[r2SCAN+rVV10 shifted to the HSE06 gap] HfAg2Fr2Se4 (C222, orthorhombic): refractive index at long wavelengths = 2.28, electronic permittivity = 5.20, refractive index at 589 nm = 2.42, birefringence at long wavelengths = 0.048, birefringence at 589 nm = 0.057, Abbe number = 12
[r2SCAN+U shifted to the HSE06 gap] V4O5F7 (P1, triclinic): refractive index at long wavelengths = 2.05, electronic permittivity = 4.20, refractive index at 589 nm = 2.20, birefringence at long wavelengths = 0.301, birefringence at 589 nm = 0.419, onset of direct absorption at 1 per μm = 2.68 eV